DFT results

formula & space group & system & method & remark & result \\
\hline
TiN (100), bare & - & reaction Ru(EtCp)2 → C14H17Ru* + H* (by C-H scission, on the surface's metal atoms; Ru(EtCp)2 = bis(ethylcyclopentadienyl)ruthenium) at a full inhibitor layer of acetylacetone (enol) (bound by Hacac → C5H7O2* + ½ H2; 3.4 per nm²), less one molecule per cell,, 1.78 nm² periodic slab model & r²SCAN+rVV10 & its electronic state is in doubt & reacting C-H distance at the transition state 2.20 Å; reacting H-Ti distance at the transition state 1.80 Å; reacting C-Ti distance at the transition state 3.81 Å \\
amorphous In-Zn mixed oxide with a molar In-to-Zn ratio of 1:3 & - & Zn atom (bonded to 4 O at 1.95 to 2.09 Å), no defects, quench #1 & LAK on r²SCAN geometries & such values missed their lab check; a learned potential made the glass & nuclear quadrupole coupling constant C_Q of ⁶⁷Zn 22.5 MHz \\
wurtzite AlN co-doped with Mg (25% of cation sites) and Ta (12.5% of cation sites) & - & (0001) film, 0% epitaxial strain, one Al$_{30}$Mg$_{12}$Ta$_{6}$N$_{48}$ SQS supercell, single-domain state & r²SCAN+rVV10 & this method missed its lab check & effective thin-film piezoelectric coefficient d$_{33}$,f (substrate-clamped, along the surface normal) 8.82 pm/V \\
CH$_{2}$CHOH* on Cu(111) & - & - & rev-vdW-DF2 & this method missed its lab check on binding energies & adsorption free energy in the harmonic approximation at 200 °C and 10 Pa 0.70 eV; adsorption free energy in the harmonic approximation at 300 °C and 10 Pa 0.93 eV; adsorption free energy in the harmonic approximation at 400 °C and 10 Pa 1.16 eV \\
WSi$_{2}$ (tungsten silicide) & #139 & isolated [100] nanowire with a diameter of 0.8 nm, made, 12 atoms per unit cell, composition W$_{4}$Si$_{8}$, T = 300 K, transport along the wire axis & RPBE on rescaled r²SCAN geometries & not checked against measurements & G$_{ball}$ 2.78 G₀; area-normalized ballistic conductance 0.421 ×10¹⁵ S/m²; area-normalized ballistic conductance relative to bulk 3.22; σ/σ$_{bulk}$ (same constant τ) 1.43 \\
ClF3 adsorbed on Si(100)-(2×1), with one Cl on each dimer atom & - & coverage 0.85 per nm², intact & rev-vdW-DF2//r²SCAN+rVV10 & not checked against measurements; at best metastable, as a reacted form is lower in r2SCAN+rVV10 & adsorption energy E$_{ads}$ (negative = exothermic) -0.18 eV \\
the gas-phase reaction Hf(NMe2)3(hmds) → Hf(NMe2)3 + hmds & - & hmds: bis(trimethylsilyl)amido & a collision-limit estimate on ωB97M(2)//PBE0-D3(BJ) & not checked against measurements & upper bound on log10(k∞/s⁻¹) at 200 °C -33.1; upper bound on log10(k∞/s⁻¹) at 300 °C -23.5; upper bound on log10(k∞/s⁻¹) at 400 °C -16.8 \\
monoclinic ZrO$_{2}$, space group P21/c, with Si on 6.25% and Ti on 6.25% of cation sites & - & fully relaxed, single Zr$_{28}$Si$_{2}$Ti$_{2}$O$_{64}$ SQS & r2SCAN meta-GGA & not checked against measurements; the monoclinic phase is strongly distorted & short lattice constant of the pseudocubic cell 5.114 Å; length of the middle pseudocubic axis 5.123 Å; longest pseudocubic lattice parameter 5.355 Å \\
gas-phase reaction B(OiPr)3 + HF → BF(OiPr)2 + iPrOH & - & - & PBE0-D3(BJ) & not checked against measurements & reaction enthalpy at 298 K -11.2 kJ mol⁻¹; reaction entropy change at 298 K, 1 bar 57 J/(mol K) \\
the aqueous cleavage of the Si-Si bond of SiH2(SiH3)-SiH3 (a cluster model of silicon) by HF with acetic acid & - & 3 further explicit waters, etchant at 1 mol/L, its parts already together, associative path & ωB97M-V/SMD//B3LYP-D4 & this method missed its lab check & effective activation Gibbs energy at 25 °C (maximum rise above the lowest preceding minimum, reactants included) 102.3 kJ mol⁻¹; lg(k/s⁻¹) per bond from Eyring theory at 25 °C and c(preassociated etchant) = 1 mol/L -5.1 \\
clean NiAl(110) slab & - & surface Al atom (bonded to 6 Ni and 2 Al, and to N of the adsorbate; 0.2 Å above the adsorbate-free surface's top heavy atom; one of 2 alike) beside reacted SiH(NMe2)3 (split into C6H18N3Si (on Al and Ni) and H (on Ni)), adsorption density 1.08 nm⁻² & RPBE ΔSCF on r²SCAN+rVV10 geometries & its lab check passed, but had no case like this; its calibration, in a metal, may not carry over; other products may be lower & Al 2p3/2 BE (vs. E$_{F}$, one-point calibration to experiment) 72.90 eV \\
intermediate of the gas-phase ligand exchange Ir(acac)(CO)2 + SiH3N(CH3)2 → Ir(N(CH3)2)(CO)2 + SiH3OC(CH3)(CHC(CH3)(O)) & - & singlet, with both the old and the new bonds; acac: acetylacetonate & ωB97X-D3(BJ) & - & length of the Ir–O bond that is cleaved in the reaction 2.08 Å; MBO of the Ir–O bond that breaks in the reaction 0.35; length of the Si–N bond that is cleaved in the reaction 1.93 Å; MBO of the Si–N bond that breaks in the reaction 0.67; iridium–nitrogen distance for the bond that the reaction forms 2.12 Å; Mayer bond index of the Ir-N bond that the reaction creates 0.48 \\